Computed values

Formula  Space group  Case  Method  Remark  Electron affinity [eV]
SrAl4O7  C2/c  (100) surface, ending in half a plane of SrO over AlO2, from the bulk band edges  r²SCAN  -  0.94
TiSmO3Cl (010) surface  C2/m  TiSmO3Cl termination above TiSmO3Cl, from the bulk band edges  r²SCAN  4f levels left out  3.19
AgLa2F8 (010) surface  C2/m  F termination above La, from the bulk band edges  HSE06  -  5.23
ScYTe3 (10-2) surface  P2_1/m  Te termination above YTe, Sc and Te, from the bulk band edges  r²SCAN+rVV10  -  5.18
MgCdTe2  Pmc21  (100) surface, ending in MgTe over CdTe, from the bulk band edges  r²SCAN+rVV10  -  3.70
Co3Sb4O6F6 (10-11) surface  R3  F (out of OF) termination above F, from the bulk band edges  r²SCAN+U  -  3.73
Na2GeTeO6 (11-24) surface  P-31c  NaO termination above GeTeO4, from the bulk band edges  r²SCAN  -  2.75
GSO (Gd2SiO5)  -  (10-1)-oriented surface, O termination above 2 O, from the bulk band edges  r²SCAN  -  1.99
AlGaAg2Se4 (102) surface  I-4  Se termination above Ag2GaAlSe2, from the bulk band edges  HSE06  -  4.33
pyrite-type ZnSe2 (110) surface  -  ZnSe2 (out of Zn2Se2) termination above Se, from the bulk band edges  HSE06  -  3.77
GdO2 (110) surface  C2/m  O termination above Gd, from the bulk band edges  r²SCAN  -  1.10
Ga2Ba3N4 (111) surface  Pnna  Ga termination above Ba, from the bulk band edges  HSE06  -  -0.29
double perovskite GdSr2SbO6 (001) surface  -  O termination above 2 Sr, from the bulk band edges  HSE06  -  -0.31
RuNiF6 (0001) surface  R-3  a half layer of Ni termination above 3 F, from the bulk band edges  r²SCAN+U  -  7.19
SrBaSiS4 (001) surface  P2_1/m  Ba termination above S, from the bulk band edges  HSE06  -  0.62
Sc2ZnS4 thiospinel (111) surface  -  a half layer of Sc termination above Zn, from the bulk band edges  r²SCAN  -  3.90